HSE06 run on Si dangling bond (backed by two N and one O) with added O near the interface of Si4O5N2 on Si(001), 1.9 Å deep in a-Si4O5N2, measured from interface 1 (remark: one site in one model; the site was built around H, so may be tight; a lower structure may be missing; the passivant also bonds to other atoms; not checked against measurements) finished: passivation reaction energy (negative if exothermic) exchanging atoms with O2 molecules (Fermi level at mid-gap of Si) = -3.40 eV, passivation reaction energy (negative if exothermic) from H2O, releasing H2 (Fermi level at mid-gap of Si) = -0.78 eV